Al2Zr2TeSe (P4mm), +1% biaxial strain in the (110) plane
functional: PBEsol
reflectance at 589 nm: 59.02 %
refractive index at 589 nm: 2.728
extinction coefficient at 589 nm: 3.568
refractive index at 193 nm: 1.169
extinction coefficient at 193 nm: 2.548

HfTiCSi (Pm)
functional: r²SCAN
energy of formation: -0.81 eV/atom

Ge8SiC7 (P3m1), -0.8% biaxial strain in the (0001) plane
functional: r2SCAN+rVV10
volume: 13.4 Å³/atom

Cd2SnHg3Te6 (Cm), at 4 GPa
functional: PBEsol
density of states within about 0.4 eV of the Fermi level: 0.342 states/eV per atom

Ba2CuFeO3S (P4/nmm), on the lattice of Sr2CuFeO3S
functional: r²SCAN
density of states within about 0.4 eV of the Fermi level: 0.187 states/eV per atom
spin polarisation near the Fermi level: -71.93 %
largest spin moment on one atom: 3.786 μB

Tl3WO3F3 (R3), at 8 GPa
functional: PBEsol
mean electron mass: 0.65 m_e

C6H8I4Hg2N2 (P-1)
functional: DD-RSH-CAM
calculated band gap: 4.50 eV

La6Sn3O2 (I4/mmm)
functional: BEEF-vdW
volume: 29.7 Å³/atom

HfPt6Ag (Amm2)
functional: r²SCAN
volume: 15.9 Å³/atom

calcium nitride fluoride (Ca2NF) (Fd-3m)
functional: PBEsol
mean electron mass: 0.43 m_e

Sr3TiSnO7 (I4mm)
functional: rigid-ion Morse (force field)
remark: without LO-TO splitting
top optical phonon: 786 cm-1

Al4Bi3Sb (I4mm)
functional: PBEsol
elastic constant C33: 22.52 GPa
elastic constant C44: 19.04 GPa
Poisson's ratio (Hill average): 0.259
longitudinal speed of sound in a polycrystal: 2.741 km/s
transverse speed of sound in a polycrystal: 1.562 km/s
elastic Debye temperature: 171.3 K